RhPdP (F-43m) by GGA-PBEsol -> shear modulus G 54 GPa, Young's modulus 150 GPa
TaNbO3F3 (R3m) by r²SCAN -> shear modulus G 66 GPa, Young's modulus 173 GPa
6R-TaS2 (R3m) by r²SCAN+rVV10 -> shear modulus G 36 GPa, Young's modulus 89 GPa
Heusler LiAg2Sn (Fm-3m) by r²SCAN -> shear modulus G 20 GPa, Young's modulus 55 GPa
SrBiSb (Cmmm) by r²SCAN+rVV10 -> shear modulus G 23 GPa, Young's modulus 57 GPa
TiPt8 (I4/mmm) by r²SCAN -> shear modulus G 91 GPa, Young's modulus 245 GPa
CuMgTiO4 (Imma) by r²SCAN+U -> shear modulus G 61 GPa, Young's modulus 162 GPa
Cs2HgZn2SiTe6 (C2/c) by r²SCAN+rVV10 -> shear modulus G 9 GPa, Young's modulus 24 GPa
CdSn2I6 (C2/m) by r²SCAN+rVV10 -> shear modulus G 10 GPa, Young's modulus 25 GPa
TlCu3In6SiTe13 (P1) by r²SCAN+rVV10 -> shear modulus G 14 GPa, Young's modulus 36 GPa
LiGaTe2 (Pna21) by r²SCAN+rVV10 -> shear modulus G 14 GPa, Young's modulus 37 GPa
Al2Si2O7 (P21/c) by r²SCAN -> shear modulus G 88 GPa, Young's modulus 221 GPa